First-principles data

PBEsol gives Sr2TiO4:La,Al (RP structure, 1 La_Sr and 1 Al_Ti per 4 f.u.) (lowest arrangement found, stress-free, space group Pmm2, the ideal Ruddlesden-Popper cell's axes a ≤ b) (remark: the same calculation in PBEsol on the r2SCAN+rVV10 structure missed its lab check) an ε∞,aa of 4.90, a b-axis optical permittivity of 4.90 and an optical dielectric constant along the c axis of 4.71. r²SCAN+rVV10 predicts that pseudomorphic Zn/Mg(0001) (2 monolayers) has a Φ of 4.22 eV, a shortest adlayer–Mg(substrate) interatomic distance, first adlayer of 2.83 Å and a magnitude of the Hirshfeld spin moment per top-layer atom of 0.00 μB. B3LYP-D4/C-PCM with no outer waters predicts that the aqueous species VO2(OH)2⁻ (singlet tetrahedral complex) has a shortest bond length from V to oxo of 1.628 Å, a longest bond length from V to oxo of 1.633 Å and a V–O distance to the hydroxido ligand of 1.829 Å. r²SCAN+rVV10 predicts that a surface O atom (bonded to 2 Hf, and to Si of the adsorbate; 0.1 Å above the adsorbate-free surface's top heavy atom) beside reacted SiMe3(NHSiMe3) (split into C3H9Si (on O) and C3H10NSi (on Hf)) on clean monoclinic HfO2(-111) surface (at a coverage of 0.76/nm²) (remark: other products may be lower) has a minimum O–Hf bond length of 2.15 Å, a maximum O–Hf bond length of 2.19 Å and an O(surface)-Si(adsorbate) bond distance of 1.66 Å. r²SCAN gives an O atom (bonded to 1 In and 3 Zn; 3.30 Å from the defect) at interstitial H (charge +1; as a hydroxyl; nearest metals Zn at 2.3 Å, In at 2.5 Å, Zn at 2.8 Å, In at 2.9 Å and Zn at 3.1 Å) in amorphous InGaZnO4 (cooled at 270 K/ps) (remark: not checked against measurements; a learned potential made the glass; without the cell's charged background, about 0.2 eV higher per unit of positive charge; with the core hole its sign may differ) an O 1s binding energy shift without final-state effects, relative to the O average in the defect-free film of 0.26 eV and a defect-induced initial-state shift in the O 1s binding energy of the same atom of 0.30 eV. PBEsol on HSE06 geometries predicts that substitutional B adjacent to substitutional Al in c-silicon (charge -1, spin 1/2, about C3v symmetry, nucleus: Si with 3 Si at 2.34 to 2.37 Å and 1 Al at 2.46 Å, 3.99 Å from the atom with the most spin, mean of 3 alike) (remark: probably depends on the cell's size) has a spin-up minus spin-down electron count in the atom's Voronoi cell of 0.013 electrons. rev-vdW-DF2 predicts that MoO(NH)(OH)Cl on Mo/N-terminated β-Mo2N(001) has a N–H bond distance in the adsorbate of 1.02 Å, a d_max(Mo-O) within the adsorbate of 2.10 Å and an O–H bond distance in the adsorbate of 0.98 Å. RPBE//rev-vdW-DF2 gives an adlayer of OH on Al-terminated Al3Ta(110) (1.4 nm² cell) (remark: not checked against measurements) a mean reaction energy per adsorbate for forming the adlayer from H2O(g) and H2(g), at 0.7 nm⁻² of -1.13 eV, a mean reaction energy per adsorbate for forming the adlayer from H2O(g) and H2(g), at 2.2 nm⁻² of -1.12 eV and a mean reaction energy per adsorbate for forming the adlayer from H2O(g) and H2(g), at 4.3 nm⁻² of -1.08 eV. HSE06 on r²SCAN geometries gives an In atom (bonded to 6 O at 2.15 to 2.54 Å) in amorphous multicomponent oxide with In, Ga and Zn cations in a mole ratio of 1:1:2 (pristine, quenched model 6) (remark: such values missed their lab check, which had only other elements; a learned potential made the glass) a quadrupole coupling constant C_Q of ¹¹⁵In of 202 MHz. harmonic transition-state theory on rev-vdW-DF2 predicts that the reaction Ti(N(CH3)2)2Cl2* → Ti(N(CH3)2)Cl2* + N(CH3)2* on Si-terminated C54-TiSi2(111) (remark: this method missed its lab check on barriers) has a 200 °C forward rate constant, log10(k/s⁻¹) of 10.2, a 300 °C forward rate constant, log10(k/s⁻¹) of 10.8, a 400 °C forward rate constant, log10(k/s⁻¹) of 11.2, a common logarithm of the rate constant of the back reaction in s⁻¹ per site, at 300 °C and unit coverages of 9.1 and a base-10 logarithm of the reactive sticking coefficient at 300 °C of 0.0. LAK on r²SCAN geometries gives P63mc GaN containing 2.7×10²¹ cm⁻³ of O_N substitutional defects (6.25% of N sites) (periodically doped with neutral impurities, r2SCAN cell parameters from before doping, excluding SOC) (remark: the same calculation in HSE06 missed its lab check) an optical m* for n-type carriers of 0.600 m_e and a ħω_p of 2.51 eV. r²SCAN+rVV10 gives a surface O atom (bonded to Si, and to W of the adsorbate; 0.4 Å below the adsorbate-free surface's top heavy atom) beside the adsorbed product of the step O-H* + WCl5 → O-WCl4* + HCl on (101) surface of α-cristobalite SiO2 with a single-silanol density of 4.9 nm⁻² (at a coverage of 0.61/nm²) (remark: the product may have lower forms) a r(O-Si) of 1.67 Å and an O(surface)-W(adsorbate) bond distance of 1.80 Å. HSE06 predicts that a Si dangling bond back-bonded to three O atoms near the interface of SiO2 on the polar (0001) and (000-1) faces of 4H-SiC (4.6 Å into a-SiO2 from interface 1, SiO2/4H-SiC(0001) (Si face)) (remark: one site in one model) has a spin-only total magnetic moment of the supercell, charge state -1 of 0.00 μB, a minimum bond length at the Si atom (Si–O bond), charge state -1 of 1.708 Å and a net atomic charge on the Si atom from IAO population analysis, charge state -1 of 0.80 e. r²SCAN+rVV10 gives the reaction Hf(NO3)4 → HfN4O12* (with its ring open) on bare Co(0001) (0.84 nm² cell) (remark: this method missed its lab check on barriers; a lower path may exist; a lower, reacted state exists) a transition-state energy relative to the adsorbed state of 0.03 eV. r²SCAN+rVV10 gives HfO2:Sc (Pca2₁, 6.25% cation-site substitution, 1.56% of O sites vacant for charge balance) (fully relaxed, one Hf30Sc2O63 special quasirandom structure (SQS), single-domain, x_1 along the long axis and x_3 along P, with P referenced to fluorite) (remark: not checked against measurements) an elastic stiffness constant C11 of 396 GPa, an elastic stiffness constant C22 of 405 GPa, an elastic stiffness constant C33 of 405 GPa, an elastic stiffness constant C23 of 133 GPa, an elastic stiffness constant C13 of 119 GPa and an elastic stiffness constant C12 of 155 GPa. PBEsol gives Rh_ad on fcc Rh(331) (larger surface supercell with 180 sites in total, non-reconstructed) (remark: the same calculation in r2SCAN missed its lab check) a migration energy along [-110] of 0.67 eV.